Q: What does B3LYP-D4/C-PCM give for the transition state in the aqueous cleavage of the Ge-H bond of GeH(SiH3)2-H (a cluster model of SiGe) by water (helped by H3PO4) (3 further explicit waters, etchant at 1 mol/L, direct path with no adduct; at this point: Ge-O forms, Ge-H breaks and H transfer)?
A: The Ge-H distance (bond to the leaving group) is 1.844 Å, the magnitude of the imaginary frequency is 649 cm-1, the Ge-O distance (forming bond) is 2.305 Å and the angle between the forming bond and the bond to the leaving group is 173 degrees.

Task: estimate the ωB97X-D3(BJ) result for the gas-phase protolysis GeH4 + CH3C(O)OH → GeH3OC(CH3)(O) + H2.
Answer: Ge-H distance (reacting bond in the first reactant) 1.53 Å, Ge-H Mayer bond order (reacting bond in the first reactant) 0.96, Hirshfeld charge on the Ge in the first reactant 0.24 e, H-O distance (reacting bond in the second reactant) 0.97 Å and H-O Mayer bond order (reacting bond in the second reactant) 0.95

Q: What does B3LYP-D4/C-PCM give for the transition state in the aqueous cleavage of the Ge-H bond of GeH(SiH3)2-H (a cluster model of SiGe) by HF with H3O⁺ (3 further explicit waters, etchant at 1 mol/L, its parts already together, direct path with no adduct; at this point: Ge-F forms, Ge-H breaks and 3 H transfers)?
A: The Ge-H distance (bond to the leaving group) is 1.783 Å, the magnitude of the imaginary frequency is 705 cm-1, the Ge-F distance (forming bond) is 2.210 Å and the angle between the forming bond and the bond to the leaving group is 177 degrees.